MoReS4, atomically thin sheet / DFT-PBEsol / work function Φ: 4.52 eV
rhombohedral BaAl2ZrO6 in R32, rhombohedral / rigid-ion Morse (force field) (remark: without LO-TO splitting) / maximum zone-center phonon frequency (no LO-TO splitting): 866 cm-1